Computed values

- a-Si3N4 surface bearing 4.3 NH2 groups and 4.3 NH groups per nm², reaction N-H* + MoO2Br2 → N-MoO2Br* + HBr at a full inhibitor layer of acetylacetone (enol) (bound by Hacac + NH2* → C5H7O2* + NH3; 3.4 per nm²), A = 1.16 nm², P = 10 Pa: transition-state theory on r2SCAN+rVV10 (remark: not checked against measurements; a higher saddle may lie on the way; an unconfirmed saddle; its edge-sharing tetrahedra may be unusually reactive; one patch of a glass that a learned potential made; other bonds change too; the separated products may be too high; the slab has a lower form; with estimated vibrations) log10(r_net / s⁻¹) per site at 250 °C, competing reactions neglected -14.0, log10(r_net / s⁻¹) per site at 400 °C, competing reactions neglected -10.9, log10(r_net / s⁻¹) per site at 550 °C, competing reactions neglected -8.9
- amorphous Al2O3 with 7.2 OH per nm², reaction [C2H5S]* + MoCl5 → Cl* + [C2H5S]MoCl4 at a full inhibitor layer of ethanethiol (bound by EtSH + OH* → C2H5S* + H2O; 4.5 per nm²), less one molecule per cell,, 1.11 nm² cell, gas at 10 Pa: transition-state theory on HSE06-D3(BJ)//r2SCAN+rVV10 (remark: not checked against measurements; from a constrained structure, not a true saddle; one patch of a glass that a learned potential made; the slab has a lower form; with estimated vibrations) log10(r_net / s⁻¹) per site at 250 °C, competing reactions neglected 3.8, log10(r_net / s⁻¹) per site at 400 °C, competing reactions neglected 3.2, log10(r_net / s⁻¹) per site at 550 °C, competing reactions neglected 2.4
- amorphous Ta2O5 with 4.7 OH/nm², reaction O-H* + Ru(EtCp)2 → O-Ru(EtCp)* + EtCpH (Ru(EtCp)2 = bis(ethylcyclopentadienyl)ruthenium) at a full inhibitor layer of butanethiol (bound by BuSH + OH* → C4H9S* + H2O; 3.1 per nm²), less one molecule per cell,, A = 1.27 nm², P = 10 Pa: transition-state theory on HSE06-D3(BJ)//r2SCAN+rVV10 (remark: not checked against measurements; no saddle was found; one patch of a glass that a learned potential made; the products lie above the transition state; the slab has a lower form; with estimated vibrations) log10(r_net / s⁻¹) per site at 150 °C, competing reactions neglected -10.1, log10(r_net / s⁻¹) per site at 250 °C, competing reactions neglected -4.9, log10(r_net / s⁻¹) per site at 350 °C, competing reactions neglected -3.2
- amorphous SiO2 with 4.1 OH/nm², reaction [C4H12NSi]* + Ru(cymene)(chd) → [C4H12NSi]Ru(cymene)* + chd (Ru(cymene)(chd) = (1,3-cyclohexadiene)(p-cymene)ruthenium) at a full inhibitor layer of bis(dimethylamino)dimethylsilane (bound by SiMe2(NMe2)2 + H* → SiC4H12N* + C2H7N; 2.1 per nm²), A = 1.45 nm², P = 10 Pa: transition-state theory on ωB97M-V//r2SCAN+rVV10 (remark: not checked against measurements; a spectator ligand has slipped on or left its metal; no saddle was found; one patch of a glass that a learned potential made; the products lie above the transition state; the slab has a lower form; with estimated vibrations) log10(r_net / s⁻¹) per site at 150 °C, competing reactions neglected -30.5, log10(r_net / s⁻¹) per site at 250 °C, competing reactions neglected -24.7, log10(r_net / s⁻¹) per site at 350 °C, competing reactions neglected -20.8
- bare W(110), reaction MoCl5 → MoCl4* + Cl* at a full inhibitor layer of pentanenitrile (bound by BuCN → C5H8N* + ½ H2; 2.7 per nm²), less one molecule per cell,, 1.48 nm² cell, gas at 10 Pa: transition-state theory on optB88-vdW//r2SCAN+rVV10 (remark: not checked against measurements; from a constrained structure, not a true saddle; its electronic state is in doubt; other bonds change too; with estimated vibrations) log10(r_net / s⁻¹) per site at 250 °C, competing reactions neglected 4.1, log10(r_net / s⁻¹) per site at 400 °C, competing reactions neglected 4.1, log10(r_net / s⁻¹) per site at 550 °C, competing reactions neglected 4.0
- pristine Ru(0001), reaction [C2H5O]* + HfCl4 → Cl* + [C2H5O]HfCl3 at a full inhibitor layer of ethanol (bound by EtOH → C2H5O* + ½ H2; 5.7 per nm²), A = 1.57 nm², P = 10 Pa: transition-state theory on r2SCAN+rVV10 (remark: not checked against measurements; a lower path may exist; from a constrained structure, not a true saddle; the separated products may be too high; the top may be a constrained point on the way into the layer; with estimated vibrations) log10(r_net / s⁻¹) per site at 150 °C, competing reactions neglected -5.6, log10(r_net / s⁻¹) per site at 250 °C, competing reactions neglected -1.0, log10(r_net / s⁻¹) per site at 350 °C, competing reactions neglected -0.2
- pristine Cu(111), reaction [C4H9S]* + HfCp(NMe2)3 → NMe2* + [C4H9S]Hf(C5H5)(NMe2)2 (HfCp(NMe2)3 = (cyclopentadienyl)tris(dimethylamido)hafnium) at a full inhibitor layer of butanethiol (bound by BuSH → C4H9S* + ½ H2; 6.1 per nm²), less one molecule per cell,, A = 1.48 nm², P = 10 Pa: transition-state theory on rev-vdW-DF2//r2SCAN+rVV10 (remark: not checked against measurements; a surface atom is drawn up, over an unknown barrier; an inhibitor lifts off the surface, over an unknown barrier; from a constrained structure, not a true saddle; the final products' energy is unknown; with estimated vibrations) log10(r_net / s⁻¹) per site at 150 °C, competing reactions neglected -33.6, log10(r_net / s⁻¹) per site at 250 °C, competing reactions neglected -27.7, log10(r_net / s⁻¹) per site at 350 °C, competing reactions neglected -23.6
- H-terminated Si(100)-(2×1), one H per surface dimer atom, reaction Si-H* + SiH3Me → Si-SiH2Me* + H2 (SiH3Me = methylsilane), A = 1.18 nm², P = 10 Pa: transition-state theory on HSE06-D3(BJ)//r2SCAN+rVV10 (remark: r2SCAN+rVV10 missed its lab check on sticking probabilities; with estimated vibrations) log10(r_net / s⁻¹) per site at 150 °C, competing reactions neglected -21.9, log10(r_net / s⁻¹) per site at 250 °C, competing reactions neglected -17.4, log10(r_net / s⁻¹) per site at 350 °C, competing reactions neglected -14.4, log10(r_net / s⁻¹) per site at 450 °C, competing reactions neglected -12.1
- bare Mo(110), reaction PhCOOH → C7H5O2* + H* (by O-H scission; PhCOOH = benzoic acid), 1.12 nm² cell, gas at 10 Pa: transition-state theory on optB88-vdW//r2SCAN+rVV10 (remark: r2SCAN+rVV10 missed its lab check on sticking probabilities) log10(r_net / s⁻¹) per site at 150 °C, competing reactions neglected 4.4, log10(r_net / s⁻¹) per site at 250 °C, competing reactions neglected 4.3, log10(r_net / s⁻¹) per site at 350 °C, competing reactions neglected 4.3, log10(r_net / s⁻¹) per site at 450 °C, competing reactions neglected 4.2
- bare TiN(100), reaction HfCl4 → HfCl3* + Cl* at a full inhibitor layer of butanal (bound by butanal → C4H7O* + ½ H2; 5.6 per nm²), less one molecule per cell,, 1.78 nm² cell, gas at 10 Pa: transition-state theory on optB88-vdW//r2SCAN+rVV10 (remark: not checked against measurements; from a constrained structure, not a true saddle; other bonds change too; the product can fall back, so it assumes a further step that takes 1 s; with estimated vibrations) log10(r_net / s⁻¹) per site at 150 °C, competing reactions neglected 3.7, log10(r_net / s⁻¹) per site at 250 °C, competing reactions neglected 2.3, log10(r_net / s⁻¹) per site at 350 °C, competing reactions neglected -0.1
- amorphous TiO2 with 4.1 OH/nm², reaction O-H* + butanal → O-(butanal·H)*, A = 1.46 nm², P = 10 Pa: transition-state theory on optB88-vdW//r2SCAN+rVV10 (remark: r2SCAN+rVV10 missed its lab check on sticking probabilities; one patch of a glass that a learned potential made; the product can fall back, so it assumes a further step that takes 1 s) log10(r_net / s⁻¹) per site at 150 °C, competing reactions neglected -5.5, log10(r_net / s⁻¹) per site at 250 °C, competing reactions neglected -7.0, log10(r_net / s⁻¹) per site at 350 °C, competing reactions neglected -8.1, log10(r_net / s⁻¹) per site at 450 °C, competing reactions neglected -9.0
- amorphous HfO2 with 6.7 OH per nm², reaction Hf(NMe2)4 → HfC8H24N4(H)* (in which the surface's O-H bond parts, with what it took from the surface in brackets; Hf(NMe2)4 = tetrakis(dimethylamido)hafnium) at a full inhibitor layer of benzenethiol (bound by PhSH + OH* → C6H5S* + H2O; 4.2 per nm²), 1.19 nm² cell, gas at 10 Pa: transition-state theory on rev-vdW-DF2//r2SCAN+rVV10 (remark: not checked against measurements; a product has no bond to the surface, and might desorb; an unconfirmed saddle; one patch of a glass that a learned potential made; other bonds change too; the product can fall back, so it assumes a further step that takes 1 s; with estimated vibrations) log10(r_net / s⁻¹) per site at 150 °C, competing reactions neglected -28.4, log10(r_net / s⁻¹) per site at 250 °C, competing reactions neglected -24.0, log10(r_net / s⁻¹) per site at 350 °C, competing reactions neglected -21.9